First-principles data

We ran r2SCAN+rVV10 on the etch step (*N)2(*NH)Zr(NH2) + HF(g) → (*N)2(*NH)ZrF + NH3(g) (HF replacing NH2; Zr in place of the reacting Si atom; the site also has a dative bond to *NH) on β-Si3N4(0001) with 6.0 × 10¹⁴ NH2/cm² and 6.0 × 10¹⁴ NH/cm² (1.50 nm² slab model) and found that its zero-point contribution to ΔE_rxn from separated reactants to separated products is 0.07 eV.

When the reaction Ga* + ZrCl4(g) → [1 Zr in Ga's place, with 1 Cl adsorbed]* + GaCl3(g) at a top Ga atom (originally bonded to 3 O) on clean (010)-oriented β-Ga2O3 slab (A = 1.37 nm² per surface cell) is calculated with HSE06-D3(BJ)//r2SCAN+rVV10 (remark: not checked against measurements; the surface is metastable, as it has a lower form), the conversion energy ΔE_conv is -2.53 eV.

We ran HSE06 on r2SCAN geometries on a Zn atom (neighbours O at 1.88, 1.97 and 1.99 Å; nearest metal Zn at 2.84 Å; 2.11 Å from the defect) at an O vacancy (charge +1; the missing O was bonded to 4 Zn; nearest metals Zn at 1.8 Å, Zn at 2.1 Å, Zn at 2.7 Å, Zn at 2.8 Å and Ga at 3.5 Å) in amorphous In-Ga-Zn oxide (In:Ga:Zn = 1:3:6) (remark: not checked against measurements; a learned potential made the glass; the isotropic part lacks core polarization; this form is never the stable one in HSE06) and found that its a_iso(⁶⁷Zn) is 223 MHz, its ⁶⁷Zn hyperfine tensor eigenvalue closest to zero is 212 MHz, its principal ⁶⁷Zn hyperfine coupling constant of intermediate magnitude is 214 MHz and its principal ⁶⁷Zn HFCC (largest in magnitude) is 242 MHz.

When the [Fe(OH)(H2O)5]2+ cation in aqueous media (spin-5/2 octahedral complex) is calculated with B3LYP-D4/C-PCM with no outer waters, the largest harmonic vibrational wave number ν̃ is 3813 cm⁻¹.

We ran B2GP-PLYP-D3(BJ)//ωB97X-D3(BJ) on the formation of the Ga(NH3)⁺/Cl⁻ ion pair in electron collisions with free GaCl(NH3) molecules (remark: not checked against measurements) and found that its 0 K thermochemical threshold energy is 6.20 eV.

We ran RPBE on PBEsol geometries on substitutional Sb (W site) at the mixed-character 1/2⟨111⟩ dislocation with 71° between line and Burgers vector in cubic W (space group Im-3m) (b = 1/2⟨111⟩, ξ ∥ ⟨111⟩, (110) glide plane, defect repeated periodically every 8.2 Å along the line) (remark: the same calculation in r2SCAN missed its lab check) and found that its defect–dislocation binding energy, positive for attraction is 1.49 eV.

When the reaction Ni(TMEDA)* + 2 Cl* → NiCl2(TMEDA)(g) (TMEDA = tetramethylethylenediamine) at the added Ni atom (originally bonded to 4 Cl) on NiCl2(10-14) + 1 NiCl2 unit (A = 1.44 nm² per surface cell) is calculated with RPBE//r2SCAN+rVV10 (remark: not checked against measurements), the desorption energy of the etching product is -0.38 eV.

When the gas-phase reaction Hf(NMe2)3(OH) → Hf(NMe2)2(OH) + NMe2 is calculated with PBE0-D3(BJ) (remark: not checked against measurements), the bond strength as the dissociation enthalpy at T = 298 K is 369.5 kJ/mol and the reaction entropy at a temperature of 298 K and a pressure of 1 bar is 184 J/(mol K).

When the Ruddlesden-Popper phase Sr5Ti4O13 ((001) film at +2% biaxial strain, space group Cmc21, the ideal Ruddlesden-Popper cell's axes a ≤ b) is calculated with GGA-PBEsol (remark: the same calculation in PBEsol on the r2SCAN+rVV10 structure missed its lab check), the ε∞ along a is 5.46, the electronic dielectric constant ε∞ along b is 5.46 and the ε^∞_cc is 5.55.

When Fe_{i} in zinc-blende Si0.5Ge0.5 (an ordered alloy, charge +1, spin 3/2, about C3v symmetry, nucleus: Si with 4 Ge at 2.40 Å, 4.62 Å from the atom with the most spin, mean of 3 alike) is calculated with r2SCAN on HSE06 geometries, the atomic spin population (Voronoi partitioning) is 0.005 electrons.

When Hf2Si (space group I4/mcm) (0.2 at.% excess Hf) is calculated with PBEsol + transition-state theory with r2SCAN vibrations (remark: the same calculation in r2SCAN missed its lab check on diffusion in compounds; a lower path may exist), the local Arrhenius slope −kB ∂ln D/∂(1/T) at 300 °C for net-transport, non-tracer D of whole formula units along c is 2.43 eV, the log10[Df.u. (cm² s⁻¹)] for net mass transport, not tracer diffusion, at 100 °C, ∥ c is -36.2, the log10[Df.u. (cm² s⁻¹)] for net mass transport, not tracer diffusion, at 300 °C, ∥ c is -24.7 and the log10[Df.u. (cm² s⁻¹)] for net mass transport, not tracer diffusion, at 400 °C, ∥ c is -21.5.

When a Zn atom (bonded to 4 O; 3.53 Å from the defect) at an O vacancy holding two H (charge +2; as one H on metal and a hydroxyl; the missing O was bonded to 2 In and 1 Ga; nearest metals Ga at 1.7 Å, In at 2.1 Å, Zn at 3.2 Å, In at 3.3 Å and Zn at 3.4 Å) in a-In–Ga–Zn–O with cation ratio In:Ga:Zn = 5:1:6 is calculated with r²SCAN (remark: not checked against measurements; a learned potential made the glass; without the cell's charged background, about 0.2 eV higher per unit of positive charge; with the core hole its sign may differ), the initial-state Zn 1s core-level shift (CLS) from the mean Zn binding energy in the defect-free film is 0.30 eV and the initial-state chemical shift of the Zn 1s XPS binding energy from the same atom's defect-free value is 0.10 eV.